HSE06-D3(BJ)//r2SCAN+rVV10 gives the reaction ZrH2* + 2 F* → Zr vacancy + ZrH2F2(g) at a top Zr atom (originally bonded to 6 F; already out on the surface, 6.4 Å from its lattice site) on fluorinated (-111)-oriented slab of monoclinic ZrO2 with 18.0 × 10¹⁴ fluorine atoms per cm² (in a rebuilt form of the surface, 1.33 nm² cell) (remark: not checked against measurements; includes a rearrangement of the surface; the surface has many rebuilt forms, and lower ones may exist; the surface is metastable, as it has a lower form) an E_des of the etch product of 3.06 eV.